First-principles data

With HSE06 on r2SCAN geometries, we obtain for an O atom (bonded to 3 In; 3.35 Å from the defect) at an O vacancy (charge +2; the missing O was bonded to 1 In and 2 Zn; nearest metals Zn at 2.6 Å, Zn at 2.7 Å, In at 3.1 Å, Zn at 3.5 Å and Ga at 3.6 Å) in amorphous InGaZnO4 (cooled at 270 K/ps) (remark: such values missed their lab check; a learned potential made the glass; includes a lasting rearrangement of the glass) an oxygen-17 quadrupolar coupling C_Q of 5.93 MHz.